## diamond (C)
optB88-vdW results
Poisson's ratio (Hill average): 0.071
Vickers hardness (empirical estimate): 76.16 GPa
longitudinal speed of sound in a polycrystal: 17.91 km/s
transverse speed of sound in a polycrystal: 12.16 km/s
elastic Debye temperature: 2192 K
observed: Poisson's ratio 0.07 (diamond, indenter), microindentation hardness 10060 kgf/mm² (diamond), longitudinal speed of sound 18000 m/s (diamond, average value), transverse speed of sound 12.8 km/s (diamond), Debye temperature 1860 K (diamond, 3-layer polytype, calorimetric, fitted where Cm = half of 3R)

## Al2GaAsSb2 (Imm2, orthorhombic), P = 6 GPa
HSE06@PBE results
calculated band gap: 1.25 eV

## BaPbV2Se6 (P-6m2)
DFT-PBEsol results
net moment: 0.17 μB/atom

## SiGe (Pmma, orthorhombic)
r2SCAN+rVV10 results
volume: 21.3 Å³/atom

## MnFePtPd (Cmmm), +2% biaxial strain in the (001) plane
DFT-PBEsol results
calculated band gap: 0.00 eV

## V2O2Se (I4_1md, tetragonal), using the V2O2Te cell parameters
DFT-PBEsol results
net moment: 0.44 μB/atom

## Sr2HfZrO6 (Fm-3m)
DFT-PBEsol results
volume: 13.9 Å³/atom

## 2H-GaS, under biaxial strain of +3% in the (0001) plane
DFT (LDA) results
calculated band gap: 0.74 eV
observed: unstrained GaS (hexagonal, P63/mmc): band gap 2.59 eV (indirect)